Q: What does PBEsol give for F diffusion along the Σ11 (332)[1-10] symmetric tilt grain boundary in bcc Mo (remark: the same calculation in r2SCAN missed its lab check)?
A: The interstitial F migration energy along [1-10] is 2.10 eV and the interstitial F migration energy along [11-3] is 0.99 eV.